DFT results

compound & space group & system & method & remark & result \\
\hline
bare Ir(111) & - & O atom (bonded to H and Si, and to Ir of the surface) of intact adsorbed SiMe3(OH), coverage 0.98 per nm² & RPBE ΔSCF on r2SCAN+rVV10 geometries & its lab check passed, but had no case like this & O 1s binding energy (referenced to the Fermi level, calibrated to one measured line) 532.13 eV \\
a-InGaO (In:Ga = 1:2) & - & Ga atom (bonded to 4 O; to 5 O without the defect; 2.89 Å from the defect) at an O vacancy holding one H (charge +1; as H on metal; the missing O was bonded to 3 Ga; nearest metals Ga at 1.6 Å, Ga at 2.8 Å, Ga at 2.9 Å, In at 3.1 Å and Ga at 3.5 Å) & LAK on r2SCAN geometries & such values missed their lab check; a learned potential made the glass; the sign means little, as η is near 1 & ⁷¹Ga C_Q -26.2 MHz \\
hydroxylated α-cristobalite SiO₂(101) with 4.9 single silanols per nm² & - & reaction O-Mn(EtCp)* + H2O → O-Mn(OH)* + EtCpH (co-reactant's ligand exchange; following O-H* + Mn(EtCp)2 → O-Mn(EtCp)* + EtCpH; the grafted Mn is bonded to one O and one OH of the surface), surface cell area 1.63 nm² & transition-state theory on r2SCAN+rVV10 & this method missed its lab check on barriers; the products lie above the transition state & common logarithm of the rate constant in s⁻¹ for the adsorbed reactant to cross the barrier at 300 °C 7.5; common logarithm of the rate constant in s⁻¹ for the adsorbed reactant to cross the barrier at 400 °C 8.2 \\
diamond-cubic Ge & Fd-3m & Ga on Ge's site next to In on Ge's site, net spin 0 μB at charge 0 and 1 μB at charge -1 & HISS & the pair isn't bound at some charges; this method missed its lab check & transition level ε(0/−) measured from the VBM 0.24 eV; transition level ε(0/−) measured down from the CBM 0.82 eV \\
Pd substituting for one Ni atom at a depth of 1.4 Å in Al-terminated NiAl(100) & - & - & r2SCAN+rVV10 on rescaled rev-vdW-DF2 geometries & the same calculation in rev-vdW-DF2 missed its lab check on pure metals & energy of segregation from the corresponding site 4.3 Å deep to this site (negative if favorable) 0.01 eV \\
CH₃OH* → CH₃* + OH* on Rh(100) & - & - & optB88-vdW//rev-vdW-DF2 & not checked against measurements & Δ_rE for separately adsorbed species -0.52 eV \\
2L WSSe (SWSe–SeWS, AbA BcB stacking) & - & out-of-plane pressure of 2 GPa, stacking labeled bottom to top, anions in uppercase & DFT-LDA & not checked against measurements & computed electronic band gap 1.30 eV \\
ferroelectric o-phase (Pca21) Hf₀.₅Zr₀.₅O₂ (001) layer between two grounded Ti-terminated TiN (111) contacts & - & 8 cation planes thick, ordered alloy, rock-salt TiN strained to fit the film, abrupt single-domain model, polarization counted from cubic fluorite, with 1/2 O added and 1/2 H added for each outermost cation at its top interface, polarized toward the top interface, planes counted from the interface that the polarization points away from & r2SCAN+rVV10 & not checked against measurements & out-of-plane polar shift between the cation and anion sublattices at cation layer 2 0.28 Å; out-of-plane polar shift between the cation and anion sublattices at cation layer 3 0.29 Å; out-of-plane polar shift between the cation and anion sublattices at cation layer 4 0.29 Å; out-of-plane polar shift between the cation and anion sublattices at cation layer 5 0.30 Å; out-of-plane polar shift between the cation and anion sublattices at cation layer 6 0.30 Å; out-of-plane polar shift between the cation and anion sublattices at cation layer 7 0.31 Å \\
Sn_W substitutional defect in amorphous W₃₆Si₁₄N₅₀ & - & sample mean, one value per site & PBEsol on r2SCAN geometries & not checked against measurements; a learned potential made the glass; only 1 site gave a value; sites were chosen for an easy hop of the host's atom & binding energy of the solute–V_W pair at neighbouring sites (positive = bound) 0.55 eV; relative activation energy for vacancy hopping vs W (barrier difference less binding) -0.71 eV \\
reaction of AlH(CH₃O)(CH₃) with CH₃OH to form AlH(CH₃O)₂ and CH₄ in the gas phase & - & - & transition-state theory with Eckart tunneling on ωB97M-V//ωB97X-D3(BJ) & this method missed its lab check on rates; overstated, as the saddle lies below the reactants & log10(k_∞/cm³ molecule⁻¹ s⁻¹) at 100 °C -13.1; log10(k_∞/cm³ molecule⁻¹ s⁻¹) at 200 °C -13.4; log10(k_∞/cm³ molecule⁻¹ s⁻¹) at 300 °C -13.6; log10(k_∞/cm³ molecule⁻¹ s⁻¹) at 400 °C -13.6 \\
fluorinated monoclinic HfO2(001), with 7.6 bridging F per nm² & - & C atom (bonded to 2 H, O and C) of intact adsorbed EtOH, coverage 0.95 per nm² & r2SCAN ΔSCF on r2SCAN+rVV10 geometries & not checked against measurements; one of several forms of this termination; the surface is metastable, as it has a lower form & core-level C 1s binding-energy shift relative to C bonded to 2 H, O and C in gaseous EtOH 0.05 eV; initial-state part of the C 1s shift (relative to C bonded to 2 H, O and C in gaseous EtOH) 1.30 eV; final-state (screening) part of the C 1s shift (relative to C bonded to 2 H, O and C in gaseous EtOH) -1.25 eV \\
silicon dangling bond bonded to three N with P substituted for the silicon atom, near the interface of Si₃N₄ on the polar faces of GaN & - & 5.1 Å from the N-face GaN (0001̄) interface (interface 2) into the amorphous Si₃N₄ & HSE06 hybrid DFT & one site in one model & total spin magnetisation in charge state -2 0.00 μB; nearest-neighbour distance of the P atom (P–N), q = -2 1.736 Å; Q(P) from IAO analysis, charge state -2 0.36 e \\